Calculated properties

* intermetallic YNbMo4 in F-43m, No. 216, neutral Mo monovacancy (V(Mo)), 24-atom cell: DFT-PBEsol mean outward shift of the defect site's first shell of neighbours -0.063 Å, largest shift of a host atom 0.159 Å
* indium gallium telluride InGa5Te6 in Cm, No. 8, neutral In-on-Ga antisite (In(Ga)) (site 2 of 5), 36-atom cell: PBE+D3(BJ) mean outward shift of the defect site's first shell of neighbours 0.134 Å, largest shift of a host atom 0.201 Å
* Mg4GeSiO8 in P3m1, No. 156, neutral Mg monovacancy (V(Mg)) (site 1 of 2), 28-atom cell: DFT-r2SCAN mean outward shift of the defect site's first shell of neighbours 0.132 Å, largest shift of a host atom 0.167 Å
* B3PSb2 in P3m1, neutral P vacancy, under +1% of biaxial strain in the (0001) plane ({111} on the underlying cubic axes), 54-atom cell: DFT-PBEsol mean outward shift of the defect site's first shell of neighbours 0.313 Å, largest shift of a host atom 0.443 Å
* cobalt nickel silicide CoNi3Si8 in Pm-3m, No. 221, neutral Si monovacancy (V(Si)), 24-atom cell: DFT-PBEsol mean outward shift of the defect site's first shell of neighbours 0.035 Å, largest shift of a host atom 0.084 Å
* gallium aluminum phosphide GaAl4P5 in Imm2, No. 44, neutral Ga-on-P antisite (Ga(P)) (next to 4 Al), 30-atom cell: DFT-PBEsol mean outward shift of the defect site's first shell of neighbours 0.103 Å, largest shift of a host atom 0.127 Å
* wurtzite ZnS in P6_3mc, No. 186, neutral Zn monovacancy (V(Zn)), under -0.5% of biaxial strain in the (0001) plane, 36-atom cell: DFT-PBE mean outward shift of the defect site's first shell of neighbours -0.028 Å, largest shift of a host atom 0.070 Å
* GaAlN2 in P4/mmm, neutral N vacancy (next to 2 Al and 4 Ga), under +0.8% of biaxial strain in the (001) plane, 32-atom cell: DFT-PBEsol mean outward shift of the defect site's first shell of neighbours 0.011 Å, largest shift of a host atom 0.102 Å
* hafnium tin sulfide HfSnS4 in P-3m1, No. 164, neutral S monovacancy (V(S)) (next to 3 Sn), 24-atom cell: PBE+D3(BJ) mean outward shift of the defect site's first shell of neighbours 0.001 Å, largest shift of a host atom 0.684 Å
* α-Si3N4 in P31c, neutral N vacancy (site 2 of 4), 28-atom cell: DFT-PBEsol mean outward shift of the defect site's first shell of neighbours -0.076 Å, largest shift of a host atom 0.083 Å
* WGeSi in I4mm, No. 107, neutral Ge-on-W antisite (Ge(W)), 27-atom cell: DFT-PBEsol mean outward shift of the defect site's first shell of neighbours 0.056 Å, largest shift of a host atom 0.071 Å
* tin copper oxide SnCuO2 in Pm, No. 6, neutral Cu monovacancy (V(Cu)) (site 2 of 3), 24-atom cell: DFT-PBE mean outward shift of the defect site's first shell of neighbours 0.160 Å, largest shift of a host atom 0.252 Å
* YSc3InN5 in Cm, neutral N vacancy (next to 1 In and 5 Sc), 30-atom cell: DFT (LDA) mean outward shift of the defect site's first shell of neighbours 0.051 Å, largest shift of a host atom 0.312 Å
* B1 InP, neutral In-on-P antisite (In(P)), 32-atom cell: DFT-PBEsol mean outward shift of the defect site's first shell of neighbours 0.175 Å, largest shift of a host atom 0.175 Å
* Mg3NP in Pnma, No. 62, neutral P-on-N antisite (P(N)), 40-atom cell: DFT-PBE mean outward shift of the defect site's first shell of neighbours 0.219 Å, largest shift of a host atom 0.327 Å
* 3C-SiC in F-43m, neutral Si vacancy, 32-atom cell: DFT-r2SCAN mean outward shift of the defect site's first shell of neighbours 0.172 Å, largest shift of a host atom 0.172 Å
* hafnium zirconium oxide HfZrO4 in P-4m2, No. 115, neutral Zr monovacancy (V(Zr)), under -0.75% of biaxial strain in the (001) plane, 24-atom cell: DFT (LDA) mean outward shift of the defect site's first shell of neighbours 0.093 Å, largest shift of a host atom 0.258 Å
* Ga4P3N in P-43m, No. 215, neutral N monovacancy (V(N)), 32-atom cell: DFT-PBE mean outward shift of the defect site's first shell of neighbours 0.224 Å, largest shift of a host atom 0.224 Å
* intermetallic Al2Cu in P-3m1, No. 164, neutral Al monovacancy (V(Al)), under +2% of biaxial strain in the (0001) plane ({111} on the underlying cubic axes), 27-atom cell: DFT-PBEsol mean outward shift of the defect site's first shell of neighbours -0.022 Å, largest shift of a host atom 0.157 Å
* strontium hafnium titanium oxide Sr2HfTiO6 in I4/m, No. 87, neutral Hf-on-Ti antisite (Hf(Ti)), 40-atom cell: DFT-PBEsol mean outward shift of the defect site's first shell of neighbours 0.077 Å, largest shift of a host atom 0.141 Å
* Al3PAsSb in P3m1, neutral Al vacancy (next to 3 As and 1 Sb), 24-atom cell: DFT-PBEsol mean outward shift of the defect site's first shell of neighbours -0.278 Å, largest shift of a host atom 0.540 Å
* indium gallium aluminum arsenide InGaAlAs3 in Cm, No. 8, neutral In-on-Al antisite (In(Al)) (site 2 of 2), 36-atom cell: DFT (LDA) mean outward shift of the defect site's first shell of neighbours 0.129 Å, largest shift of a host atom 0.140 Å
* indium gallium nitride InGaN2 in R3m, No. 160, neutral In-on-Ga antisite (In(Ga)), 28-atom cell: DFT-PBEsol mean outward shift of the defect site's first shell of neighbours 0.162 Å, largest shift of a host atom 0.162 Å
* L1₁-ordered PtCu, neutral Pt-on-Cu antisite (Pt(Cu)), 32-atom cell: DFT-PBE mean outward shift of the defect site's first shell of neighbours 0.025 Å, largest shift of a host atom 0.054 Å
* Mn2NH in R-3m, neutral N vacancy, 28-atom cell: DFT-PBE mean outward shift of the defect site's first shell of neighbours 0.014 Å, largest shift of a host atom 0.045 Å
* magnesium zinc oxide MgZnO2 in C2/m, No. 12, neutral Zn monovacancy (V(Zn)), 48-atom cell: DFT-PBEsol mean outward shift of the defect site's first shell of neighbours 0.135 Å, largest shift of a host atom 0.163 Å
* alpha-Ga4GeO8 in C2/m, neutral O vacancy (next to 1 Ga and 2 Ge), 26-atom cell: DFT-PBE mean outward shift of the defect site's first shell of neighbours -0.104 Å, largest shift of a host atom 0.369 Å
* W4S5Te3 in Pm, No. 6, neutral S-on-W antisite (S(W)) (site 2 of 4), 24-atom cell: PBE+D3(BJ) mean outward shift of the defect site's first shell of neighbours 0.049 Å, largest shift of a host atom 0.092 Å
* AuAlSb4O12 in P2/m, No. 10, neutral Al-on-Sb antisite (Al(Sb)) (site 1 of 2), 36-atom cell: DFT-PBE mean outward shift of the defect site's first shell of neighbours -0.043 Å, largest shift of a host atom 0.518 Å
* Ge2SSe in Pmn2_1, No. 31, neutral S-on-Se antisite (S(Se)), under +2.4% of biaxial strain in the (010) plane (on the ordered crystal's own axes), 32-atom cell: rev-vdW-DF2 mean outward shift of the defect site's first shell of neighbours -0.090 Å, largest shift of a host atom 0.102 Å
* intermetallic Li4AgCuBi2 in R3m, No. 160, neutral Li-on-Ag antisite (Li(Ag)), 32-atom cell: DFT-PBE mean outward shift of the defect site's first shell of neighbours 0.013 Å, largest shift of a host atom 0.125 Å
* MoNbS2Se2 in P-6m2, neutral Se-on-S antisite, 24-atom cell: PBE+D3(BJ) mean outward shift of the defect site's first shell of neighbours 0.028 Å, largest shift of a host atom 0.028 Å